DFT results

La2N2Ni2SiSn (P4mm, no. 99), SL with (m, n) = (1, 1) / r2SCAN meta-GGA / formation energy: -0.99 eV atom⁻¹
Bi2GeZr6 (P-6, no. 174) / GAM (remark: doubtful: it relaxed to a cell whose proportions differ from the given one's by over 8%) / formation energy: -0.29 eV atom⁻¹
InTi3 (Pmmn, no. 59) / MS-B86bl (remark: doubtful: it includes the strain energy of another functional's geometry) / formation energy: -0.18 eV atom⁻¹
Co2CuPdPtSi (Pmm2, no. 25), SL with (m, n) = (3, 3) / BEEF-vdW (remark: doubtful: it includes the strain energy of another functional's geometry) / formation energy: 0.08 eV atom⁻¹
ordered NbSe0.5S0.5 (Pmm2, no. 25), SL with (m, n) = (3, 3) / PET-OMat-S (machine-learned potential) / formation energy: -0.71 eV atom⁻¹
AsHgP (I212121, no. 24) / HSE06 hybrid DFT (remark: doubtful: it includes the strain energy of another functional's geometry) / formation energy: 0.03 eV atom⁻¹
CoNiSi (Pnma, no. 62) / r2SCAN-L (remark: doubtful: it includes the strain energy of another functional's geometry) / formation energy: -0.38 eV atom⁻¹
Eu2GeSi3Zn4 (Amm2, no. 38) / HSE06 hybrid DFT / formation energy: -0.37 eV atom⁻¹
HfZrNi4Si4 (Cmme), 2 + 2 superlattice / optPBE-vdW / formation energy: -0.72 eV atom⁻¹
TaVCo2Ni2Si6 (Pm), 2 + 2 superlattice / r2SCAN meta-GGA / formation energy: -0.43 eV atom⁻¹
CLaNb2Si2 (P4/mmm, no. 123) / r2SCAN meta-GGA / formation energy: -0.69 eV atom⁻¹
AlBi2Sr (P4/mmm, no. 123) / HSE06 hybrid DFT / formation energy: -0.30 eV atom⁻¹
IrTiZr (Imma, no. 74) / r2SCAN meta-GGA / formation energy: -0.86 eV atom⁻¹
Ca2O6PbZr (C2/m, no. 12) / DFT (PBEsol) / formation energy: -2.58 eV atom⁻¹
TaMo2 (Fd-3m) / RPA@PBEsol (remark: doubtful: it includes the strain energy of another functional's geometry) / formation energy: 0.06 eV atom⁻¹
CoSiSm (P4/nmm, no. 129) / MACE-MPA-0 (machine-learned potential) / formation energy: -0.71 eV atom⁻¹